## In1 Pt2 Ti2 (P4/mbm, no. 127)
PET-OMat-S (machine-learned potential) results
C44: 66.03 GPa
polycrystalline Poisson's ratio ν (Hill average): 0.336
polycrystalline longitudinal sound velocity: 4.412 km/s
polycrystalline transverse sound velocity: 2.194 km/s
θ_D from elastic constants: 283.1 K

## Hf1 Ru6 Sn1 (P4/mmm, no. 123)
PET-OMat-S (machine-learned potential) results
C44: 91.96 GPa
polycrystalline Poisson's ratio ν (Hill average): 0.362
polycrystalline longitudinal sound velocity: 5.041 km/s
polycrystalline transverse sound velocity: 2.345 km/s
θ_D from elastic constants: 315.6 K

## Co2 P2 Ti1 (I4/mmm, no. 139)
MACE-MPA-0 (machine-learned potential) results
C44: 48.69 GPa
polycrystalline Poisson's ratio ν (Hill average): 0.344
polycrystalline longitudinal sound velocity: 6.913 km/s
polycrystalline transverse sound velocity: 3.371 km/s
θ_D from elastic constants: 493.2 K

## Ga1 S1 Se1 Tl1 (P3m1, no. 156)
DFT (LDA) results
C44: 18.56 GPa
polycrystalline Poisson's ratio ν (Hill average): 0.266

## Ba1 Ge2 Pd1 Si1 (I4mm, no. 107)
PET-OMAD-S (machine-learned potential) results
C44: 52.87 GPa
polycrystalline Poisson's ratio ν (Hill average): 0.272
polycrystalline longitudinal sound velocity: 4.422 km/s
polycrystalline transverse sound velocity: 2.474 km/s
θ_D from elastic constants: 299.6 K

## Ag2 Ge1 Hg1 S4 (I-42m, no. 121)
PET-OMAD-S+D3(BJ) (machine-learned potential) results
C44: 18.39 GPa
polycrystalline Poisson's ratio ν (Hill average): 0.403
polycrystalline longitudinal sound velocity: 3.849 km/s
polycrystalline transverse sound velocity: 1.549 km/s
θ_D from elastic constants: 187.2 K

## Al3 Cu1 Ni4 (P4/mmm, no. 123)
PET-OMat-S (machine-learned potential) results
C44: 121.8 GPa
polycrystalline Poisson's ratio ν (Hill average): 0.375
polycrystalline longitudinal sound velocity: 5.774 km/s
polycrystalline transverse sound velocity: 2.586 km/s
θ_D from elastic constants: 381.6 K

## As4 Bi1 In8 N3 (P3m1, no. 156)
PET-OMAD-S (machine-learned potential) results
C44: 10.36 GPa
polycrystalline Poisson's ratio ν (Hill average): 0.390
polycrystalline longitudinal sound velocity: 3.552 km/s
polycrystalline transverse sound velocity: 1.509 km/s
θ_D from elastic constants: 176.2 K

## Ti4AlC2Se (P-6m2)
PET-MAD-S 1.6 (machine-learned potential) results
C44: 131.2 GPa
polycrystalline Poisson's ratio ν (Hill average): 0.175
polycrystalline longitudinal sound velocity: 7.722 km/s
polycrystalline transverse sound velocity: 4.847 km/s
θ_D from elastic constants: 664.1 K

## Pd1 Ta4 (I4/m, no. 87)
MACE-MPA-0 (machine-learned potential) results
C44: 65.36 GPa
polycrystalline Poisson's ratio ν (Hill average): 0.391
polycrystalline longitudinal sound velocity: 4.272 km/s
polycrystalline transverse sound velocity: 1.805 km/s
θ_D from elastic constants: 233.7 K

## Al3 Co2 Ru1 (P3m1, no. 156)
PET-OMat-S (machine-learned potential) results
C44: 64.95 GPa
polycrystalline Poisson's ratio ν (Hill average): 0.299
polycrystalline longitudinal sound velocity: 5.865 km/s
polycrystalline transverse sound velocity: 3.143 km/s
θ_D from elastic constants: 435.9 K

## Rh1 Sn2 (Fm-3m, no. 225)
vdW-DF-C09 results
C44: 28.43 GPa
polycrystalline Poisson's ratio ν (Hill average): 0.367
polycrystalline longitudinal sound velocity: 4.158 km/s
polycrystalline transverse sound velocity: 1.903 km/s
θ_D from elastic constants: 229.2 K